DFT results

With LDA, we obtain for Sb substituting for S in CdHg2ZnS4 [I-42m] (1 in 16) (remark: doubtful) a total magnetization of the cell of 0.000 Bohr magnetons and a largest local magnetic moment (spin contribution) of 0.000 Bohr magnetons. Calculations on a sheet of Fe2Ga2S5 [No. 194] (1 layer) with rVV10 (remark: not the ground state) yield a cleaving energy of 0.35 J/m².